DFT results

hydroxylated m-HfO$_{2}$($\bar{1}$11) slab with 2.3 singly coordinated and 2.3 bridge-bonded OH groups per nm² of surface, surface Hf atom (bonded to 6 O, and to O of the adsorbate; 1.9 Å below the adsorbate-free surface's top heavy atom; one of 2 alike) beside intact adsorbed CoCp(CO)2, coverage = 0.76/nm2 | r²SCAN on r²SCAN+rVV10 geometries (remark: a bond of the surface opens) | initial-state Bader charge of Hf (no core hole): 2.66 e
ZrO$_{2}$ with the monoclinic P21/c structure, Ca acceptors on 6.25% of the cation sublattice, O-site vacancies (3.12%) providing charge compensation, unstressed, disorder represented by a single Zr$_{30}$Ca$_{2}$O$_{62}$ quasirandom cell | HSE06 (remark: not checked against measurements) | calculated bandgap energy (counting any defect levels): 5.02 eV
zinc-blende GaAs, substitutional carbon on the arsenic site, defects of charge -1 at 1 × 10²⁰ cm⁻³, no scattering by free electrons or holes | HSE06 (partly with r²SCAN force constants) + T-matrix and Boltzmann transport (remark: the same calculation in r2SCAN missed its lab check on dopants that give free carriers; the defect's scattering is probably a little low) | lattice thermal conductivity at room temperature with a boundary scattering length of 20 nm: 5.71 W/(m·K) | lattice thermal conductivity at room temperature with a boundary scattering length of 100 nm: 11.9 W/(m·K) | lattice thermal conductivity at room temperature with a boundary scattering length of 1000 nm: 22.5 W/(m·K)
amorphous indium-gallium oxide (1:1 In:Ga), O atom (neighbours In at 2.16 Å (which has 5 O), In at 2.17 Å (4 O), In at 2.31 Å (6 O), In at 2.48 Å (6 O); 2.54 Å from the defect) at an O vacancy (charge +1; the missing O was bonded to 3 In; nearest metals In at 2.0 Å, In at 2.0 Å, In at 2.4 Å, Ga at 3.2 Å and In at 3.5 Å) | LAK on r²SCAN geometries (remark: a learned potential made the glass; this form is never the stable one in HSE06) | site-projected s spin magnetisation (PAW sphere): 0.008 electrons | l = 1 projected spin population in the atom's PAW augmentation sphere: 0.052 electrons
H$_{2}$Se on Si$_{0.5}$Ge$_{0.5}$(100)-(2×1):H, one H on every dimer atom, coverage 0.82 × 10¹⁴ cm⁻², molecular state | r²SCAN+rVV10 (remark: one random arrangement of the alloy) | surface distortion energy: 0.01 eV | adsorbate preparation energy: 0.00 eV | interaction term of the adsorption energy, with adsorbate and surface in their deformed geometries: -0.23 eV | change in nonlocal dispersion energy on adsorption: -0.16 eV | adsorption ΔZPE: 0.04 eV | harmonic wavenumber of the highest-frequency adsorbate mode: 2413 cm⁻¹
bare (110)-oriented molybdenum surface, surface Mo atom (bonded to H and 10 Mo, and to Si of the adsorbate; 0.1 Å above the adsorbate-free surface's top heavy atom; one of 2 alike) beside reacted SiH2I2 (split into Si (on Mo), 2 × H (on Mo) and 2 × I (on Mo)), coverage = 0.89/nm2 | r²SCAN on r²SCAN+rVV10 geometries (remark: other products may be lower) | initial-state Bader charge of Mo (no core hole): 0.11 e | Bader charge of Mo with the core hole (hole charge included): -0.37 e
complex formation equilibrium HF + [TiF(OH)(H$_{2}$O)$_{4}$]²⁺ ⇌ [TiF$_{2}$(H$_{2}$O)$_{4}$]²⁺ + H$_{2}$O in aqueous medium | PBE0-D3(BJ)/SMD//B3LYP-D4 with 12 explicit outer waters (remark: not checked against measurements, and ωB97M-V/SMD's mean absolute error on binding constants is 1.8 log units; a structure keeps a stray imaginary mode) | log K at 25 °C: 0.2
(433) twin boundary in C11b MoSi$_{2}$ | r2SCAN (remark: not checked against measurements) | γ$_{GB}$: 1.818 J/m2 | interfacial excess volume per unit area: 0.20 angstrom
Si dangling bond (backed by three O) with added H near the interface of SiO2 on Si(001) (model 2), d$_{int}$ = 2.6 Å (in a-SiO$_{2}$, from interface #1) | HISS (remark: one site in one model; a lower structure may be missing; the same calculation in HSE06 missed its lab check) | binding energy of H relative to a free H atom (positive if bound), charge state 0 before and after binding: 4.32 eV | binding energy E$_{b}$ with respect to a free H atom (E$_{F}$ at Si mid-gap, E$_{b}$ > 0 if bound): 4.32 eV | binding energy relative to an isolated H atom with the Fermi level at the Si conduction band minimum (positive = bound): 4.32 eV
dissociation of adsorbed SiClF$_{2}$ into SiClF* and F* on Si-terminated Mo$_{5}$Si$_{3}$(110) | RPBE//rev-vdW-DF2 (remark: not checked against measurements) | reaction energy at infinite separation of the adsorbed species: -0.02 eV
an O vacancy near the interface of Si4O5N2 on Si(001), 4.7 Å into the amorphous Si4O5N2 from interface 1, total charge 0, reaction: among the atoms of Si-Si + H2, a step that breaks H-H and forms Si-H and Si-H | HISS + transition-state theory with a kT/h prefactor (remark: one path at one site in one model; a more direct path may be much lower; may include a change elsewhere in the stack; not checked against measurements) | log10 of the forward rate constant (s⁻¹) from the ZPE-corrected barrier at 125 °C: -2.0 | log10 of the forward rate constant (s⁻¹) from the ZPE-corrected barrier at 400 °C: 4.3 | base-10 logarithm of the reverse rate constant (s⁻¹) including zero-point energy at 125 °C: -39.2 | base-10 logarithm of the reverse rate constant (s⁻¹) including zero-point energy at 400 °C: -17.7
perovskite SrHfO3, (110) film at 0% biaxial strain, space group P-1, pseudocubic axes a ≤ b | r²SCAN+rVV10 (remark: this method missed its lab check; r2SCAN+rVV10 missed a lab check of how strain shifts anatase's soft mode) | soft-mode frequency along the a axis: 131 cm⁻¹ | soft-mode wavenumber along b: 135 cm⁻¹ | wavenumber of the soft transverse optical phonon polarised along c: 135 cm⁻¹ | relative contribution of the soft mode to the lattice dielectric constant along a: 0.23 | Δε$_{soft}$/ε$_{ion}$ along b: 0.11 | relative contribution of the soft mode to the lattice dielectric constant along c: 0.12
aluminum substituted on the hafnium site at the 180° domain wall on (010) in ferroelectric Pca2_1 HfO$_{2}$, with the tetragonal pattern reversed and the polar layers in register, which is locally Pbca, at -2% biaxial strain across the polar axis, charge -1, defect at (0, 0, 0) of the non-polar parent's cell, one defect per 52 Å² of wall, wall moving with oxygen crossing the cation plane | r²SCAN+rVV10 (remark: not checked against measurements) | total barrier to moving the same area of domain wall with no defect present: 0.739 eV
clean AlN(10$\bar{1}$0), surface Al atom (bonded to 3 N, and to C of the adsorbate; 0.2 Å above the adsorbate-free surface's top heavy atom) beside reacted SiMe4 (split into C3H9Si (on Al and N) and CH3 (on Al)), coverage = 1.08/nm2 | PBEsol ΔSCF on r²SCAN+rVV10 geometries (remark: its lab check passed, but had no case like this; its calibration, in a metal, may not carry over; other products may be lower) | E$_{B}$(Al 2p3/2) (adsorbate-free surface E$_{vac}$ = 0, calibrated to one experimental line): 77.78 eV
single Sr atom on free-standing ML h-BN with an B-rich 5-7 tilt grain boundary (B-B bonds, misorientation 21.8°), initial adsorption site, atom arriving from below | r²SCAN+rVV10 (remark: this method missed its lab check) | out-of-plane position relative to the sheet centre plane: -2.27 angstrom
fluorinated α-Al2O3(0001), with 15.3 bridging F per nm², after adsorbing 4.4 HF per nm², 1.37 nm² cell | r²SCAN+rVV10 (remark: a rebuilt layer, which a real surface needn't reach; from a provisional projection) | bond-averaged H-O ICOHP for added H atoms with O coordination number 1: -8.41 eV | ICOBI bond index of the H–O bonds, averaged over added H with O coordination number 1: 0.65
the gas-phase dissociative electron attachment e⁻ + RhCp(CNMe) → RhCp + CNMe⁻ (as loosely held pieces), CNMe: methyl isocyanide | B2GP-PLYP-D3(BJ)//ωB97X-D3(BJ) (remark: not checked against measurements; a ground state's spin is unsure) | 0 K thermochemical limit for the reaction: 2.20 eV
bare Cu2O(111), ordered monolayer of the phosphonic acid C4H11O3P (R-PO(OH)2 → RPO3H* + H*, R = butyl, H* on a surface anion), 3.23 molecules per nm², 1 per cell | rev-vdW-DF2 (remark: this kind of calculation missed its lab check; a non-stoichiometric surface may be more stable; includes a rearrangement of the surface) | monolayer thickness (top atom of the uncoated surface to top atom of the molecules, excluding H): 5.8 angstrom
Al(CH$_{3}$)F surface species on an Al$_{3}$Ti(110) slab with aluminum termination | rev-vdW-DF2 | minimum adsorbate–surface Al–Ti distance: 2.69 angstrom | nearest-neighbor distance from adsorbate Al to surface Al: 2.81 angstrom | minimum adsorbate–surface F–Al distance: 1.88 angstrom | d_Al–C of the adsorbed species: 1.97 angstrom | d_C–H of the adsorbed species: 1.10 angstrom | d_Al–F of the adsorbed species: 1.89 angstrom
amorphous In-Ga-Zn oxide (In:Ga:Zn = 3:1:2), In atom (bonded to 6 O at 2.09 to 2.55 Å), defect-free, quenched sample 4 | LAK on r²SCAN geometries (remark: such values missed their lab check, which had only other elements; a learned potential made the glass) | ¹¹⁵In nuclear quadrupole coupling constant (C_Q): 203 MHz
tBuNH2 adsorbed on bare Co(0001), coverage 1.19 × 10¹⁴ cm⁻², molecular state | rev-vdW-DF2 (remark: the same calculation in r2SCAN+rVV10 missed its lab check) | E$_{ads}$ (negative for stable adsorption): -1.13 eV
tetragonal Nb$_{3}$Si$_{2}$ in P4/mbm | rev-vdW-DF2 | V/N: 15.9 Å^3/atom
TaN in P-6m2, randomly placed N vacancies, 11.8 per 100 lattice sites, or 24% of the N sites | PBEsol | typical nearest-neighbor distance d(N–N): 2.86 angstrom | typical nearest-neighbor distance from N to Ta: 2.19 angstrom | typical nearest-neighbor distance d(Ta–Ta): 2.85 angstrom
polar orthorhombic ZrO$_{2}$ (space group 29) with cation-site Sc at 6.25% and compensating O vacancies on 1.56% of the O sublattice, σ = 0, Zr$_{30}$Sc$_{2}$O$_{63}$ SQS (one configuration), monodomain, direction 1 = longest axis, direction 3 = +P defined from the fluorite structure | LDA (remark: not checked against measurements) | piezoelectric strain coefficient d$_{33}$: -3.1 pm/V | piezoelectric strain coefficient d$_{31}$: 0.0 pm/V | piezoelectric strain coefficient d$_{32}$: -3.0 pm/V | piezoelectric strain coefficient d$_{15}$: -1.5 pm/V | piezoelectric strain coefficient d$_{24}$: 9.8 pm/V | substrate-clamped piezoelectric response d33,f along c: -4.13 pm/V
gas-phase dissociative ionization e⁻ + CoCl2(PMe3) → CoCl(PMe3) + Cl⁺ + 2 e⁻ | B2GP-PLYP-D3(BJ)//ωB97X-D3(BJ) (remark: not checked against measurements) | 0 K thermochemical limit for the reaction: 16.06 eV
cubic SrTiO$_{3}$ in Pm$\bar{3}$m, substitutional arsenic on the titanium site, μ$_{i}$ = μ$_{i}$(pure element) for every species | r²SCAN with HSE06 band edges (remark: not checked against measurements) | defect formation enthalpy with the Fermi energy at midgap: 5.63 eV | equilibrium charge state for a mid-gap Fermi level: 1 e
amorphous oxide with a metal composition of In:Ga:Zn = 10:1:1, O atom (bonded to 3 In and 1 Zn at 1.92 to 2.20 Å), undefected host, quenched structure no. 4 | HSE06 on r²SCAN geometries (remark: such values missed their lab check; a learned potential made the glass) | ¹⁷O quadrupolar coupling constant C_Q: -2.22 MHz
B at the Σ11 (113)[1$\bar{1}$0] symmetric tilt grain boundary of fcc Rh, solute concentration at the boundary of 1 atom/0.84 nm² | r2SCAN (remark: not checked against measurements) | FS segregation energy with the solute in its most stable site on either fracture surface, interstitial site in bulk Rh as zero (negative = bound): -0.96 eV
amorphous gallium-zinc oxide (1:1 Ga:Zn), Zn atom (neighbours O at 1.91 and 1.92 Å; nearest metal Ga at 2.66 Å; 2.25 Å from the defect) with the most spin in its sphere at an O vacancy holding one H (charge 0; as H on metal; the missing O was bonded to 2 Ga and 2 Zn; nearest metals Zn at 1.9 Å, Ga at 2.1 Å, Ga at 2.1 Å, Zn at 2.3 Å and Zn at 3.2 Å) | r2SCAN (remark: a learned potential made the glass; this form is never the stable one in HSE06) | site-projected s spin magnetisation (PAW sphere): 0.093 electrons | l = 1 projected spin population in the atom's PAW augmentation sphere: 0.073 electrons | d spin density integrated over the atom's PAW sphere: 0.007 electrons
a-SiCN:H (39 at.% H, Si$_{36}$N$_{22}$C$_{28}$H$_{54}$), one H2O molecule | r²SCAN+rVV10 (remark: not checked against measurements; the glass is a bond-switching model; for the intact gas, which may also react with the glass) | activation energy for permeation, from the gas phase to the top of the easiest path through the glass (median of 5 cells): -0.02 eV | permeation barrier height ΔE‡ + ΔZPE (highest point of the easiest path through the glass minus the free gas, median of 5 cells): 0.06 eV | median diffusion barrier over 5 cells (highest point on the lowest-barrier path through the glass, relative to the lowest-energy site): 0.64 eV | zero-point-corrected migration barrier (maximum along the most favorable pathway through the glass, referenced to the deepest site, median of 5 simulation cells): 0.63 eV
gas-phase dissociation GaMe(OSiMe3)⁺ → GaMe⁺ + OSiMe3 | ωB97M-V//ωB97X-D3(BJ) (remark: not checked against measurements) | ΔE$_{diss}$(0 K): 4.54 eV
amorphous indium-zinc oxide (2:1 In:Zn), O atom (of a hydroxyl; neighbours Zn at 1.96 Å (which has 4 O), In at 2.30 Å (5 O), In at 2.49 Å (7 O); H at 0.984 Å; 0.98 Å from the defect) at interstitial H (charge -1; as a hydroxyl; nearest metals In at 2.3 Å, Zn at 2.3 Å, In at 2.4 Å, In at 2.5 Å and In at 2.9 Å) | LAK on r²SCAN geometries (remark: such values missed their lab check; a learned potential made the glass; it may ionize in a larger cell; metals trap two of the electrons, and in HSE06 such forms are almost never as stable as charge +1; includes a lasting rearrangement of the glass; the sign means little, as η is near 1) | ¹⁷O quadrupolar coupling constant C_Q: -4.97 MHz | η (EFG): 0.83